First-principles data

| Formula | Case | Method | mag. moment on the SiH3 (atomic spheres, 10.56 fs) [μ_B] | mag. moment on the SiH3 (atomic spheres, 23.3 fs) [μ_B] | mag. moment on the SiH3 (atomic spheres, 38.7 fs) [μ_B] | mag. moment on the SiH3 (atomic spheres, 58.5 fs) [μ_B] | mag. moment on the SiH3 (atomic spheres, 87.1 fs) [μ_B] |
|---|---|---|---|---|---|---|---|
| Si(111), with one H on each top Si atom, then modified (added H: 5.2 per nm²) | recoil ejection of SiH3 from the surface, kick along the outward normal to the group SiH3 as a whole, which has 1 Si-Si bond to the surface and whose Si lies 0.55 Å below the highest atom, 1.15 nm² cell at 0 K, one trajectory after a recoil of 3.931 eV | r2SCAN molecular dynamics | 0.00 | 0.00 | 0.00 | 0.21 | 0.27 |